[r2SCAN] Ba₂Bi₂O₇ (Imma), at 300 K: percentage ratio of third-order to harmonic forces under classical thermal sampling = 17, percentage of the inverse lifetime of heat-carrying phonons due to four-phonon collisions = 11, percent of lattice heat conduction due to interband phonon tunneling = 15
[r2SCAN+rVV10] tetradymite-type Sb₂Te₂Se (R-3m), at 300 K: percentage ratio of third-order to harmonic forces under classical thermal sampling = 19, percentage of the inverse lifetime of heat-carrying phonons due to four-phonon collisions = 10, percent of lattice heat conduction due to interband phonon tunneling = 9
[r2SCAN] manganese monoboride (MnB) (Cmcm), at 300 K: percentage ratio of third-order to harmonic forces under classical thermal sampling = 13, percentage of the inverse lifetime of heat-carrying phonons due to four-phonon collisions = 3, percent of lattice heat conduction due to interband phonon tunneling = 0.00
[r2SCAN+rVV10] strontium polonide (SrPo) (Fm-3m), at 600 K: percentage ratio of third-order to harmonic forces under classical thermal sampling = 28, percentage of the inverse lifetime of heat-carrying phonons due to four-phonon collisions = 23, percent of lattice heat conduction due to interband phonon tunneling = 2
[r2SCAN] SrBiSbO6 (P-31c), at 300 K: percentage ratio of third-order to harmonic forces under classical thermal sampling = 14, percentage of the inverse lifetime of heat-carrying phonons due to four-phonon collisions = 4, percent of lattice heat conduction due to interband phonon tunneling = 3
[r2SCAN] Sb₃O₄F (P2₁/c), at 300 K: percentage ratio of third-order to harmonic forces under classical thermal sampling = 16, percentage of the inverse lifetime of heat-carrying phonons due to four-phonon collisions = 13, percent of lattice heat conduction due to interband phonon tunneling = 20
[r2SCAN+U] VSF₃ (P2₁/c), at 300 K: percentage ratio of third-order to harmonic forces under classical thermal sampling = 19, percentage of the inverse lifetime of heat-carrying phonons due to four-phonon collisions = 16, percent of lattice heat conduction due to interband phonon tunneling = 24
[r2SCAN+U] AgNiAuO₄ (Imma), at 300 K: percentage ratio of third-order to harmonic forces under classical thermal sampling = 18, percentage of the inverse lifetime of heat-carrying phonons due to four-phonon collisions = 5, percent of lattice heat conduction due to interband phonon tunneling = 16
[r2SCAN+U] Ni₂Sc₂O₇ (Fd-3m), at 600 K: percentage ratio of third-order to harmonic forces under classical thermal sampling = 17, percentage of the inverse lifetime of heat-carrying phonons due to four-phonon collisions = 13, percent of lattice heat conduction due to interband phonon tunneling = 18
[r2SCAN] YBiV2O8 (I-4m2), at 300 K: percentage ratio of third-order to harmonic forces under classical thermal sampling = 14, percentage of the inverse lifetime of heat-carrying phonons due to four-phonon collisions = 11, percent of lattice heat conduction due to interband phonon tunneling = 11
[r2SCAN] half-Heusler TbNiSb (F-43m), at 300 K: percentage ratio of third-order to harmonic forces under classical thermal sampling = 14, percentage of the inverse lifetime of heat-carrying phonons due to four-phonon collisions = 8, percent of lattice heat conduction due to interband phonon tunneling = 1
[r2SCAN] Bi₇O₅F₁₁ (C2), at 300 K: percentage ratio of third-order to harmonic forces under classical thermal sampling = 17, percentage of the inverse lifetime of heat-carrying phonons due to four-phonon collisions = 10, percent of lattice heat conduction due to interband phonon tunneling = 44
[r2SCAN] Sr₂InOsO₆ (P2₁/c), at 300 K: percentage ratio of third-order to harmonic forces under classical thermal sampling = 16, percentage of the inverse lifetime of heat-carrying phonons due to four-phonon collisions = 9, percent of lattice heat conduction due to interband phonon tunneling = 11
[r2SCAN+rVV10] Ge₂TeSe (Pmc2₁), at 300 K: percentage ratio of third-order to harmonic forces under classical thermal sampling = 23, percentage of the inverse lifetime of heat-carrying phonons due to four-phonon collisions = 11, percent of lattice heat conduction due to interband phonon tunneling = 8
[r2SCAN] Sr₂YGaS₅ (Cmc2₁), at 300 K: percentage ratio of third-order to harmonic forces under classical thermal sampling = 20, percentage of the inverse lifetime of heat-carrying phonons due to four-phonon collisions = 8, percent of lattice heat conduction due to interband phonon tunneling = 7
[r2SCAN] stannite CFTS, at 300 K: percentage ratio of third-order to harmonic forces under classical thermal sampling = 22, percentage of the inverse lifetime of heat-carrying phonons due to four-phonon collisions = 17, percent of lattice heat conduction due to interband phonon tunneling = 2